Computed values

formula	symmetry	case	method	result
TaNi6Sn	P4/mmm	on the lattice of TaPt6Sn	WC	theoretical band gap 0.00 eV
HgIn2Se2	R-3m	-	mBEEF	average volume per atom 35.4 Å³/atom
Te2 Tl1 Y1	#160	at the lattice parameters of TlBiTe$_2$	hybrid DFT (HSE06)	lowest Γ-point phonon frequency excluding acoustic modes (imaginary reported as negative) 39.28 1/cm
KCuCl2	R-3m	+1% biaxial strain in the (0001) plane	HSE06+BSE	E$_B$ of the lowest-lying direct exciton 2.652 eV; first bright exciton energy E$_X$ 3.747 eV